DFT-r2SCAN predicts that the (100) facet of yttrium gold selenide (Y5AuSe4) (I4/m, #87) (9.0 Å slab) has a surface energy of 1.02 J/m2.

DFT (LDA) predicts that a Cl_O center (2-fold site) in ZnP2O4H4 (Pmma, #51) (substituted fraction x = 1/16) has a net spin magnetic moment per cell of 1 Bohr magnetons and a maximum local spin moment of 0.473 Bohr magnetons.

DFT-HSE06 gives a B_Si center in cadmium silicon diarsenide (P-4m2, #115) (substituted fraction x = 1/8) an energy of substitution of 1.47 eV.

HLE17 predicts that a P_O center (site 1 of 5) in scandium aluminum titanium oxide (ScAlTiO5) (Cmc21, #36) (substituted fraction x = 1/30) has a net spin magnetic moment per cell of 1 Bohr magnetons and a maximum local spin moment of 0.459 Bohr magnetons.

r²SCAN+D3(BJ)+SOC gives the (100) facet of tantalum diboride (I41/amd, #141) (9.5 Å slab) a mean density of states in a window of roughly ±0.2 eV centred on EF of 0.219 states/eV per atom.

DFT-PBEsol predicts that Ti5Ru4Al intermetallic (P4/mmm, #123) has a mean density of states in a window of roughly ±0.4 eV centred on EF of 0.575 states/eV per atom.

DFT-PBEsol predicts that the (001) facet of hafnium iron germanide (HfFe4Ge6) (I-42m, #121) (8.6 Å slab) has a work function φ of 5.02 eV.

DFT-PBEsol predicts that Ta3V3N10 (Amm2) has a CBM effective mass of 0.48 mₑ.

DFT-HSE06 gives the (010) facet of magnesium yttrium telluride (MgY2Te4) (C2/m, #12) (10.6 Å slab) an EA of 3.66 eV.

DFT-PBEsol predicts that the (110) facet of MgSc3Ni2 intermetallic (P4/mmm, #123) (8.9 Å slab) has a theoretical bandgap energy of 0.00 eV.

DFT-PBEsol predicts that BaRh2In9 intermetallic (P6/mmm, #191) has a mean density of states in a window of roughly ±0.4 eV centred on EF of 0.305 states/eV per atom.

AM05 predicts that a neutral V_Se center in potassium palladium selenide (K2PdSe2) (Immm, #71) (35-site supercell) has a theoretical largest energy gap near the Fermi level of 0.579 eV and a theoretical energy separation between the highest filled and lowest empty states of 0.579 eV.

DFT-PBEsol gives a Ta_Nb center (site 2 of 2) in Ti2Si3Nb2C7 (Cm, #8) (substituted fraction x = 1/6) an energy of substitution of -0.19 eV.

DFT-PBEsol predicts that scandium aluminum indium selenide (Sc8AlIn3Se4) (R-3m, #166) has a mean density of states in a window of roughly ±0.4 eV centred on EF of 0.499 states/eV per atom.

DFT (LDA) gives a Hg_In center in Ba2InSbO6 (Fm-3m, #225) (substituted fraction x = 1/4) (remark: doubtful: a missing or small moment may come from starting with too little spin, or none) a net spin magnetic moment per cell of 0.000 Bohr magnetons and a maximum local spin moment of 0.000 Bohr magnetons.

AM05 predicts that a neutral Sb vacancy in ScSbO4 (P21/c) (24-atom cell) (remark: doubtful: the moment doesn't fit the electron count, so bands are partly filled on this k-mesh) has a net spin magnetic moment per cell of 3.828 Bohr magnetons and a maximum local spin moment of 0.922 Bohr magnetons.